DFT results

Crystal	Symmetry	System	Theory	Closest manganese–nitrogen distance, charge state 0 [Å]	Displacement of Mn from the lattice site in charge state 0 [Å]	Closest manganese–nitrogen distance, charge state -1 [Å]	Displacement of Mn from the lattice site in charge state -1 [Å]
GaAl7N8	Cm	Mn on Ga's site, an ordered alloy	DD-RSH-CAM	1.92	0.01	2.07	0.00